{"compound": "tetragonal Al3Hf", "space_group": "I4/mmm", "system": "tetragonal D0_22, Al excess of 0.2 at.%", "method": "PBEsol + transition-state theory with r2SCAN vibrations", "remark": "the same calculation in r2SCAN missed its lab check on diffusion in compounds; a lower path may exist", "activation energy for net-transport (non-tracer) diffusion of Al in the basal plane at 300 °C [eV]": 1.71, "common logarithm of the basal-plane net-transport diffusivity (not the tracer value) of aluminum in cm²/s at 100 °C": -26.2, "common logarithm of the basal-plane net-transport diffusivity (not the tracer value) of aluminum in cm²/s at 300 °C": -18.1, "common logarithm of the basal-plane net-transport diffusivity (not the tracer value) of aluminum in cm²/s at 400 °C": -15.9}